Simulation summary

Formula, Symmetry, Case, Functional, Result, expt.
ZrS2, "P2_1/c, monoclinic", -1.6% biaxial strain parallel to (010), PBEsol, computed Eg (direct) 0.820 eV, -
MoB4, "Immm, orthorhombic", -1% biaxial strain parallel to (001), PBEsol, lattice parameter along the a axis 2.913 Å; b 4.903 Å; unit-cell edge length c 5.771 Å; density 5.609 g cm⁻³; average nearest-neighbor distance ⟨dNN⟩ 1.861 Å; shortest bond length from B to its first coordination sphere 1.776 Å, unstrained MoB4 (hexagonal): density 6.18 g/cm³ (theoretical density)